Calculated properties

At the HSE06@PBE level, a neutral C vacancy (V_{C}) in calcium cyanamide in C2/m, #12 (under -0.5% of biaxial strain in the (0001) plane, 32-atom cell) shows a calculated HOMO-LUMO gap of 2.421 eV and a largest local magnetic moment (spin contribution) of 0.278 Bohr magnetons.
At the rSCAN level, Sb replacing Pb (Sb_{Pb}) (site 2 of 2) in shandite Ni3Pb2S2 (under -1.5% of biaxial strain in the (0001) plane, 1 in 8) shows a calculated HOMO-LUMO gap of 0.000 eV.
At the r²SCAN0 level, P replacing O (P_{O}) in rutile germanium dioxide (1 in 16) shows a calculated HOMO-LUMO gap of 2.360 eV, a net spin magnetisation per cell of 0.999 Bohr magnetons and a largest local magnetic moment (spin contribution) of 0.453 Bohr magnetons.
At the r²SCAN level, S replacing P (S_{P}) in RbPb2PBr2 in P-6m2, #187 (1 in 4) shows a calculated HOMO-LUMO gap of 0.000 eV.
At the GGA-PBE level, Al replacing Si (Al_{Si}) in ordered Ge0.75Si0.25 in P-4m2, #115 (1 in 8) shows a calculated HOMO-LUMO gap of 0.000 eV.
According to GGA-PBEsol, C replacing N (C_{N}) (next to 4 Ga) in ordered In0.5Ga0.5N in P3m1, #156 (under +2.4% of biaxial strain in the (0001) plane (on the ordered crystal's own axes), 25% C) has a calculated HOMO-LUMO gap of 0.000 eV.
At the GGA-PBE level, a neutral Sb vacancy (V_{Sb}) (site 6 of 6) in GaAl5Sb6 in Cm, #8 (36-atom cell) shows a calculated HOMO-LUMO gap of 0.000 eV.
At the LAK level, Sb replacing Te (Sb_{Te}) (site 2 of 2) in ordered CdS0.25Se0.25Te0.5 in R3m, #160 (1 in 8) (remark: doubtful: the moment doesn't fit the electron count, so bands are partly filled on this k-mesh) shows a calculated HOMO-LUMO gap of 0.000 eV.
According to HSE, a neutral Se-on-W antisite (Se_{W}) (site 1 of 4) in ordered WS0.75Se1.25 in P3m1, #156 (36-atom cell) has a calculated HOMO-LUMO gap of 0.000 eV, a net spin magnetisation per cell of 0.000 Bohr magnetons and a largest local magnetic moment (spin contribution) of 0.000 Bohr magnetons.
At the optB88-vdW level, a neutral Ge vacancy (site 2 of 4) in Ge5Si in P21 (24-atom cell) shows a calculated HOMO-LUMO gap of 0.000 eV.
At the GGA-PBE level, a neutral Cd vacancy (V_{Cd}) in cadmium oxide in Imm2, #44 (under -1% of biaxial strain in the (110) plane, 32-atom cell) shows a calculated HOMO-LUMO gap of 0.000 eV.
According to PBE+D4, Si replacing Sb (Si_{Sb}) (next to 1 Al and 3 Ga) in InGaAlSb3 in P3m1, #156 (1 in 12) has a calculated HOMO-LUMO gap of 0.000 eV.
According to DFT-LDA, Zn replacing Ga (Zn_{Ga}) (site 3 of 3) in Ga3AlN3P in Cm, #8 (5.56% Zn) has a calculated HOMO-LUMO gap of 0.000 eV.
At the GGA-PBE level, a neutral Si vacancy (V_{Si}) (site 8 of 10) in GeCSi10 in P1, #1 (48-atom cell) shows a calculated HOMO-LUMO gap of 0.000 eV.
At the AM05 level, Y2Sc3N5 in Immm, #71 shows a calculated HOMO-LUMO gap of 0.000 eV.
According to optB88-vdW, a neutral W vacancy in WSe2 in P63/mmc (under -4.5% of biaxial strain in the (0001) plane, 24-atom cell) has a calculated HOMO-LUMO gap of 0.000 eV.
At the HSE06@PBE level, N replacing O (N_{O}) (next to 3 Si) in ordered Sn0.25Si0.75O2 in C2/m, #12 (12.5% N) shows a calculated HOMO-LUMO gap of 2.964 eV, a net spin magnetisation per cell of 1 Bohr magnetons and a largest local magnetic moment (spin contribution) of 0.310 Bohr magnetons.
At the GGA-PBEsol level, a neutral Ga-on-As antisite (Ga_{As}) (site 3 of 6) in InGa2As3 in Pm, #6 (24-atom cell) shows a calculated HOMO-LUMO gap of 0.000 eV.
According to B3LYP, the neutral Ga self-interstitial (Ga_{i}) in Cu2ScGaO4 in P-3m1, #164 (32-atom cell) has a calculated HOMO-LUMO gap of 0.000 eV.
According to GGA-PBE, S replacing P (S_{P}) (next to 1 Al and 3 In) in In2AlP3 in P3m1, #156 (1 in 12) has a calculated HOMO-LUMO gap of 0.000 eV.
At the HSE06+D3(BJ)-ATM level, a neutral Ga vacancy (V_{Ga}) in In5GaAs5Sb in P3m1, #156 (48-atom cell) shows a calculated HOMO-LUMO gap of 0.000 eV.
According to GGA-PBE, a neutral In-on-Al antisite (site 1 of 2) in InAlAsBi in Pm (32-atom cell) has a calculated HOMO-LUMO gap of 0.000 eV.
According to HSE, a neutral P vacancy (site 2 of 4) in GaAl5P4Sb2 in P1 (24-atom cell) has a calculated HOMO-LUMO gap of 0.000 eV, a net spin magnetisation per cell of 1 Bohr magnetons and a largest local magnetic moment (spin contribution) of 0.082 Bohr magnetons.
According to MS2, a neutral Mg-on-Co antisite in Mg2CoO4 in Fd-3m (28-atom cell) has a calculated HOMO-LUMO gap of 0.000 eV.
According to vdW-DF-C09, a neutral P vacancy (site 2 of 8) in InGa2AlP4 in R3m (48-atom cell) has a calculated HOMO-LUMO gap of 0.000 eV.
According to GGA-PBE, a neutral Se-on-S antisite (Se_{S}) in a sheet of GeSSe (48-atom cell) has a calculated HOMO-LUMO gap of 0.116 eV.
At the PBE0 level, Hf replacing W (Hf_{W}) in ordered W0.5Mo0.5O2 in P-6m2, #187 (1 in 4) shows a calculated HOMO-LUMO gap of 0.000 eV.
At the HSE06@PBE level, a neutral Se vacancy (site 2 of 2) in Cd2ZnS2Se in P3m1 (36-atom cell) shows a calculated HOMO-LUMO gap of 1.904 eV.
According to PBE+rVV10L, Cu2CdGeTe4 in C2, #5 (under +0.75% of biaxial strain in the (110) plane) has a calculated HOMO-LUMO gap of 0.000 eV.
According to DFT-LDA, a neutral Se vacancy (V_{Se}) in rock salt lead selenide (32-atom cell) has a calculated HOMO-LUMO gap of 0.000 eV.
At the DFT-LDA level, a neutral Sn-on-Si antisite (Sn_{Si}) in ordered Sn0.25Si0.25Ge0.5 in P-4m2, #115 (32-atom cell) shows a calculated HOMO-LUMO gap of 0.025 eV.
According to WC, As replacing Si (As_{Si}) (site 5 of 9) in ordered Ge0.1Si0.9 in R3m, #160 (1 in 36) has a calculated HOMO-LUMO gap of 0.000 eV.